DFT results

We ran RPBE on r2SCAN geometries on dissolved Ta in Ni3Si [Pm-3m] (rich limits set by the pure elements or spontaneous vacancies, ignoring other compounds) (remark: not checked against measurements; a lower, disordered structure isn't counted; this route is in doubt) and found that its activation energy for interstitial diffusion at equilibrium under Ni-rich conditions, referenced to the most stable site is 6.42 eV and its activation energy for interstitial diffusion at equilibrium under Si-rich conditions, referenced to the most stable site is 5.00 eV.